Task: estimate the HSE06 result for CoAgNi6 [P2/m] (remark: doubtful: the cell isn't fully relaxed).
Answer: calculated band-gap energy 0.0 eV